Simulation summary

Formula	Case	Method	Remark	Shortest Co-Co internuclear distance in the cluster [Å]	Minimum distance to surface Cl atoms [Å]	net atomic charge summed over the cluster, Bader method [e]	Total Hirshfeld spin moment of the cluster [μB]	Metal–support adhesion energy of the whole cluster, with the free cluster held in its adsorbed shape (positive if bound) [eV]
Co_2 on α-cristobalite SiO$_2$(101) with 4.9 Cl/nm²	lowest-energy flat-lying configuration	r2SCAN+rVV10	the flat form may be barely stable, or a saddle	2.20	2.39	0.12	4.0	0.83